First-principles data

| Crystal | Case | Functional | Remark | Result |
|---|---|---|---|---|
| amorphous In-Ga-Zn oxide (In:Ga:Zn = 3:2:1) | In atom (bonded to 6 O at 2.11 to 2.44 Å), defect-free, quenched sample 5 | DFT (r2SCAN) | such values missed their lab check, which had only other elements; a learned potential made the glass | ¹¹⁵In quadrupolar coupling constant C_Q 219 MHz; asymmetry parameter of the nuclear quadrupole interaction 0.85 |
| indium gallium oxide (amorphous, 2 In per 1 Ga) | In atom (bonded to 6 O; 3.38 Å from the defect) at an O vacancy holding one H (charge +1; as H on metal; the missing O was bonded to 2 In and 1 Ga; nearest metals Ga at 1.9 Å, In at 2.3 Å, In at 2.6 Å, In at 3.2 Å and In at 3.4 Å) | DFT (r2SCAN) | such values missed their lab check, which had only other elements; a learned potential made the glass | ¹¹⁵In quadrupolar coupling constant C_Q -199 MHz; asymmetry parameter of the nuclear quadrupole interaction 0.85 |
| amorphous In-Ga oxide (In:Ga = 3:1) | In atom (bonded to 6 O; to 7 O without the defect; 2.56 Å from the defect) at an O vacancy (charge +2; the missing O was bonded to 3 In and 1 Ga; nearest metals In at 2.1 Å, In at 2.2 Å, In at 2.6 Å, Ga at 2.6 Å and In at 3.6 Å) | DFT (r2SCAN) | such values missed their lab check, which had only other elements; a learned potential made the glass; the sign means little, as η is near 1 | ¹¹⁵In quadrupolar coupling constant C_Q 179 MHz; asymmetry parameter of the nuclear quadrupole interaction 0.91 |
| amorphous In-Zn oxide (In:Zn = 2:1) | In atom (bonded to 4 O at 2.03 to 2.09 Å), defect-free, quenched sample 8 | DFT (r2SCAN) | such values missed their lab check, which had only other elements; a learned potential made the glass | ¹¹⁵In quadrupolar coupling constant C_Q 241 MHz; asymmetry parameter of the nuclear quadrupole interaction 0.82 |
| amorphous oxide with a metal composition of In:Ga:Zn = 4:1:1 | In atom (bonded to 5 O and 1 H; to 6 O without the defect; 1.89 Å from the defect) at an O vacancy with one H 4.1 Å away (charge -1; as H on metal; the missing O was bonded to 3 In and 1 Ga; the metals nearest to the vacant site are In at 1.6 Å, In at 1.7 Å, In at 2.5 Å, In at 3.3 Å and In at 3.4 Å) | HSE06 on r2SCAN geometries | such values missed their lab check, which had only other elements; a learned potential made the glass; it may ionize in a larger cell; metals trap two of the electrons, and in HSE06 such forms are almost never as stable as charge +1 | ¹¹⁵In quadrupolar coupling constant C_Q 126 MHz |
| amorphous In-Ga-Zn oxide (In:Ga:Zn = 10:1:1) | In atom (bonded to 5 O; to 6 O without the defect; 2.80 Å from the defect) at interstitial H (charge +1; as a hydroxyl; nearest metals Zn at 2.5 Å, In at 2.8 Å, In at 2.9 Å, In at 2.9 Å and In at 3.0 Å) | LAK on r2SCAN geometries | such values missed their lab check, which had only other elements; a learned potential made the glass | ¹¹⁵In quadrupolar coupling constant C_Q 257 MHz |
| amorphous oxide with a metal composition of In:Ga:Zn = 2:1:1 | In atom (with a share of the trapped electrons; neighbours O at 2.13, 2.18, 2.23 and 2.28 Å; H at 2.10 Å; nearest metal In at 3.02 Å; 1.98 Å from the defect) at an O vacancy holding one H (charge -1; as H on metal; the missing O was bonded to 2 In and 1 Ga; nearest metals In at 2.0 Å, In at 2.1 Å, Ga at 2.1 Å, Zn at 2.7 Å and Zn at 3.2 Å) | DFT (r2SCAN) | such values missed their lab check, which had only other elements; a learned potential made the glass; it may ionize in a larger cell; metals trap two of the electrons, and in HSE06 such forms are almost never as stable as charge +1 | ¹¹⁵In quadrupolar coupling constant C_Q 198 MHz; asymmetry parameter of the nuclear quadrupole interaction 0.24 |
| indium zinc oxide (amorphous, 1 In per 3 Zn) | In atom (bonded to 5 O at 2.09 to 2.25 Å), pristine, quenched model 7 | DFT (r2SCAN) | such values missed their lab check, which had only other elements; a learned potential made the glass | ¹¹⁵In quadrupolar coupling constant C_Q 279 MHz; asymmetry parameter of the nuclear quadrupole interaction 0.85 |